DFT results

crystal & system & theory & remark & result \\
\hline
CCHCCO(ads) on Ru(10-11) & - & rev-vdW-DF2 & this method missed its lab check & formation energy taking CH$_4$(g), H$_2$O(g) and H$_2$(g) as reference states 4.15 eV \\
(CH$_3$)$_3$CNH(ads) on Mo(110) & - & rev-vdW-DF2 & this method missed its lab check & formation energy taking CH$_4$(g), NH$_3$(g) and H$_2$(g) as reference states 1.09 eV \\
interstitial O in a-InGaZnO$_4$ cooled at a rate of 270 K ps⁻¹ & at a site where it rests at charge 0 as a peroxide ion, with O bonded to Zn at 1.94 Å, Zn at 1.98 Å, and O bonded to Zn at 1.93 Å, In at 2.15 Å, Fermi level at the conduction band minimum, against ½O2 & r2SCAN & a learned potential made the glass; not checked against measurements, and a related check on crystals missed; a single hole may be bound too weakly; one site in one model & formation energy at charge -1 0.32 eV \\
cyclo[C(CH3)N(CH3)SiN(CH3)] adsorbed on Ir(111) & - & r2SCAN+rVV10//rev-vdW-DF2 & the same calculation in rev-vdW-DF2 missed its lab check & reaction energy of formation from gaseous CH$_4$, NH$_3$, SiH$_4$ and H$_2$ 1.73 eV \\
Rh(CH3C(O)CHC(CH2)O)(acac)2 adsorbed on Rh(111) precovered with 15.9 Si per nm² & 1.57 nm² cell, acac: acetylacetonate & r2SCAN+rVV10//rev-vdW-DF2 & the same calculation in rev-vdW-DF2 missed its lab check on clean surfaces; the slab's lower magnetic state isn't used & E$_{form}$ using solid Rh and CH$_4$, H$_2$O and H$_2$ gases as references 15.51 eV \\
Co(NO) adsorbed on (100)-oriented CoSi with Co/Si termination after predeposition of 15.4 Si atoms/nm² & lateral cell area: 1.17 nm² & optB88-vdW//rev-vdW-DF2 & the same calculation in rev-vdW-DF2 missed its lab check on clean surfaces; the surface itself rearranges & E$_{form}$ using solid Co and NH$_3$, H$_2$O and H$_2$ gases as references 1.04 eV; change in adsorption energy relative to the clean surface (positive = weaker binding) -1.11 eV \\